First-principles data

With MACE-MPA-0 (machine-learned potential), we obtain for C5Si7 in P3m1 a V/N of 11.8 Å3/atom. Calculations on Al2PBi in P3m1 with PBEsol yield an isotropic shear modulus μ (Hill approximation) of 26.54 GPa, an E_Hill of 68.79 GPa, an elastic constant C11 of 91.66 GPa, an elastic constant C12 of 40.16 GPa, an elastic constant C13 of 31.32 GPa and an elastic constant C33 of 118.1 GPa.